DFT results

With DFT-r2SCAN, we obtain for a Sc atom occupying a Ga lattice site (Sc_{Ga}) in zinc-blende gallium antimonide (F-43m, No. 216) (charge 0, atom: Sb with 3 Ga at 2.64 to 2.65 Å and 1 Sc at 2.81 Å, 2.8 Å from the defect) a ground-state q_Bader(Sb) of -0.66 e and a change in Sb Bader charge relative to the perfect crystal of -0.35 e.
With DFT-r2SCAN, we obtain for Sb diffusion via vacancies in tantalum (Ta) (Im-3m, No. 229) (on the Ta sublattice, in a pair with one Ta vacancy) a q_Bader(Sb) at the transition state of -1.08 e, a transition-state antimony magnetic moment of 0 Bohr magnetons, a saddle-point relaxation volume of -4.7 Å³ and a d_min(Sb-Ta) at the TS of 2.88 Å.
Calculations on Sb diffusion via vacancies in zirconium diboride (ZrB2) (P6/mmm, No. 191) (on the Zr sublattice, in a pair with one Zr vacancy) with DFT-r2SCAN yield a q_Bader(Sb) at the transition state of 0.47 e, a transition-state antimony magnetic moment of 0 Bohr magnetons, a saddle-point relaxation volume of 6.5 Å³, a d_min(Sb-B) at the TS of 2.39 Å and a d_min(Sb-Zr) at the TS of 2.66 Å.
With DFT-r2SCAN, we obtain for Sb migration by the vacancy mechanism in Ni2Al3 (P-3m1) (on Al's site, paired with a vacancy of Al) a q_Bader(Sb) at the transition state of -0.34 e, a transition-state antimony magnetic moment of 0 Bohr magnetons, a saddle-point relaxation volume of 3.8 Å³, a d_min(Sb-Ni) at the TS of 2.45 Å and a d_min(Sb-Al) at the TS of 2.82 Å.